DFT results

1. gas-phase reaction In(SiCl3)Cl2 → InCl2 + SiCl3: PBE0-D3(BJ) In-Si internuclear distance to the outgoing ligand in the undissociated reactant 2.562 Å, total Mayer-Wiberg bond order to the leaving ligand 0.80, relaxed force constant of the bond that breaks 127 N/m, q_Bader(leaving ligand) in the reactant -0.08 e, electronic dissociation energy to unrelaxed fragments 240 kJ/mol